DFT results

formula; system; method; remark; defect-induced Si 2p core-level binding-energy shift without final-state effects, for an individual atom 1.4 Å from the defect centre [eV]; defect-induced O 1s core-level binding-energy shift without final-state effects, for an individual atom 2.3 Å from the defect centre [eV]; initial-state ΔBE(O 1s) due to the defect (single atom, 3rd highest ΔBE of 3 site types 2.4 Å from defect center) [eV]; initial-state O 1s core-level shift (CLS) in binding energy due to the defect for a single atom at 2.4 Å from its centre (2nd highest in value of 3 inequivalent sites there) [eV]; initial-state O 1s binding-energy shift caused by the defect (mean over 2 atoms 2.4 Å from the defect's centre, the highest in value of 3 sorts there) [eV]; defect-induced Si 2p core-level binding-energy shift without final-state effects, for an individual atom 2.6 Å from the defect centre [eV]
amorphous ZrO2 film on amorphous SiO2; "interstitial H (charge -1; 2.5 Å into the amorphous SiO2 from the interface; nearest its centre are H at 0.0 Å, Si at 1.4 Å and O at 2.3 Å) in a stack"; PBEsol on HSE06 geometries; "atoms' shifts narrowly missed their lab check; one small model of the interface"; -0.90; -0.25; -0.99; -0.12; -0.01; -0.11